Calculated properties

Within r2SCAN0, Ba16AsO15 (space group Im-3m) is found to have a volume of 22.1 Å3/atom.

the Ag-In compound Ag13In2 (space group #2) was studied in r2SCAN meta-GGA, where its volume equals 17.9 Å3/atom.

Within DFT (PBEsol), Sc2MgO (space group R-3m) is found to have a volume of 16.9 Å3/atom.

Within r2SCAN+rVV10, the Ca-Ag-Zn compound Ca2Ag5Zn5 (space group #65) is found to have a volume of 18.8 Å3/atom.

Within r2SCAN meta-GGA, Ba4In2Te2Se5 (space group #127) is found to have a volume of 33.2 Å3/atom.

Within r2SCAN+rVV10, Mg5O(OH)8 (space group #164) is found to have a volume of 8.0 Å3/atom.

GeMoO2 (space group #13) was studied in r2SCAN+U, where its volume equals 13.5 Å3/atom.

the calcium zirconium nitride Ca2ZrN2 (space group #164) was studied in r2SCAN+rVV10, where its volume equals 17.2 Å3/atom.

Ti6C3O2 (space group #12) was studied in r2SCAN meta-GGA, where its volume equals 10.8 Å3/atom.

Within r2SCAN meta-GGA, the Y-Co-Zn compound Y2Co2Zn (space group #71) is found to have a volume of 18.6 Å3/atom.

Cu2HgSnTeS3 (space group #8) was studied in r2SCAN meta-GGA, where its volume equals 23.4 Å3/atom.

the Zr-Ta-Be compound Zr6Ta6Be (space group #227) (no spin) was studied in r2SCAN meta-GGA, where its volume equals 20.3 Å3/atom.

La4NiSi5O18 (space group #6) was studied in r2SCAN meta-GGA, where its volume equals 14.4 Å3/atom.

Within r2SCAN meta-GGA, the tantalum molybdenum antimonide Ta4MoSb4 (space group #87) is found to have a volume of 21.0 Å3/atom.

Within r2SCAN meta-GGA, the calcium hafnium nitride CaHf4N5 (space group #166) is found to have a volume of 12.1 Å3/atom.

Sb8Se9S3 (space group P-1) was studied in r2SCAN+rVV10, where its volume equals 27.2 Å3/atom.